Simulation summary

MACE-MPA-0 (machine-learned potential) predicts that Zr2Ti3Ir [R-3m] has an E_form of -0.4 eV atom⁻¹. PET-OMAD-S (machine-learned potential) gives zinc-blende GaAs a K_0 of 64 GPa. Measurements on GaAs (F-43m) find a bulk modulus of 75.4 GPa (zincblende).